{"formula": "MoSi2", "sg": "P6_222", "case": "C40 phase, under uniaxial tensile stress along [0001]", "xc": "RPBE", "remark": "not checked against measurements; treated as a metal, though r2SCAN gives it a small gap; in r2SCAN an instability sets in before the peak", "critical engineering strain ε_c at peak tensile stress [%]": 27.5}
{"formula": "Si", "case": "Au–Se defect pair (Au_Si–Se_Si), lowest-energy configuration for each charge state", "xc": "HSE06", "(0/-1) charge transition level above the VBM at -1.5% hydrostatic volume change [eV]": 0.977, "(0/-1) charge transition level above the VBM at +1.5% hydrostatic volume change [eV]": 0.985, "(0/-1) charge transition level above the VBM at -1% strain under uniaxial stress along [110], most favorable defect orientation [eV]": 0.958, "(0/-1) charge transition level above the VBM at +1% strain under uniaxial stress along [110], most favorable defect orientation [eV]": 0.981}
{"formula": "ordered Mg0.25Zn0.75Se", "sg": "P-43m", "case": "Ir substituting for Zn (Ir_Zn), atomically ordered alloy", "xc": "r2SCAN", "remark": "the spin is unsure", "Ir site-projected magnetic moment inside the PAW augmentation sphere, defect charge 0 [μ_B]": 1.81, "Ir site-projected magnetic moment inside the PAW augmentation sphere, defect charge -1 [μ_B]": 1.26}
{"formula": "monoclinic HfO2", "sg": "P21/c", "case": "Tc on Hf's site, charge +2, spin 1/2, about C1 symmetry, nucleus: Hf with 7 O at 2.04 to 2.25 Å, 3.42 Å from the atom with the most spin", "xc": "HSE06", "local spin population from Voronoi analysis [electrons]": 0.005, "p-orbital spin population in the atom's PAW sphere [electrons]": 0.001, "d-projected spin magnetization within the atom's PAW sphere [electrons]": 0.003}